DFT results

K$_3$HI$_2$ in P4/mmm, No. 123, fixed Rb$_3$HI$_2$ cell by PET-OMat-S+D3(BJ) (machine-learned potential) => lowest q = 0 optical phonon frequency ν$_{opt}$ (minus sign if imaginary) -102.0 cm^-1
TaMo2N3 in P-6m2 by PET-OMat-S (machine-learned potential) => lowest q = 0 optical phonon frequency ν$_{opt}$ (minus sign if imaginary) 83.69 cm^-1
Bi$_2$Te$_3$, 2D sheet, in-plane strain: +2.25%, biaxial by PET-OMAD-S (machine-learned potential) => lowest q = 0 optical phonon frequency ν$_{opt}$ (minus sign if imaginary) 36.55 cm^-1
NbTiGe$_2$Si$_2$ in C2, No. 5 by SevenNet-l3i5 (machine-learned potential) => lowest q = 0 optical phonon frequency ν$_{opt}$ (minus sign if imaginary) 122.9 cm^-1
MoW$_2$S$_9$ in Cmmm, No. 65 by PET-OMAD-S (machine-learned potential) => lowest q = 0 optical phonon frequency ν$_{opt}$ (minus sign if imaginary) -125.6 cm^-1
NbVCP in P-6m2, No. 187 by PET-MAD-S 1.6 (machine-learned potential) => lowest q = 0 optical phonon frequency ν$_{opt}$ (minus sign if imaginary) 133.0 cm^-1
In4P2AsSb in P-4m2, at 6 GPa by MACE-MPA-0 (machine-learned potential) => lowest q = 0 optical phonon frequency ν$_{opt}$ (minus sign if imaginary) 38.99 cm^-1
ZrOS in P2$_1$3, No. 198 by PET-MAD-S 1.6 (machine-learned potential) => lowest q = 0 optical phonon frequency ν$_{opt}$ (minus sign if imaginary) 140.6 cm^-1